Task: estimate the r2SCAN+rVV10 result for the (001) surface of MgPdIn3 in P21/c.
Answer: surface formation energy 0.80 J/m2

Q: What does DFT-r2SCAN give for Cu2ZnSnTeSe3 in Cm?
A: The volume is 24.4 Å³ per atom.

Q: What does DFT-r2SCAN give for Bi4O3(BO3)2 in P2_1/c?
A: The E_form is -1.76 eV atom⁻¹.

Task: estimate the DFT-r2SCAN result for Zr3NiN in Cmcm.
Answer: E_form -1.05 eV atom⁻¹

Task: estimate the DFT-HSE06 result for PrOBr in P4/nmm (remark: 4f levels left out).
Answer: calculated minimum vertical gap between the valence and conduction bands 5.52 eV

Q: What does DFT-r2SCAN give for Ag8Sn3 in P21/m?
A: The calculated VBM–CBM gap is 0.00 eV.

Q: What does DD-RSH-CAM with spin-orbit coupling give for Mg2Sn2As3P in C2?
A: The calculated excess of the smallest direct bandgap over the fundamental bandgap at the DD-RSH-CAM level is 0.00 eV.

Q: What does DFT-r2SCAN give for Cs2BaNb2O7 in C2/m?
A: The ρ is 5.81 g/cm^3, the energy relative to the most stable decomposition products is -6 meV atom⁻¹ and the E_coh is 5.85 eV atom⁻¹.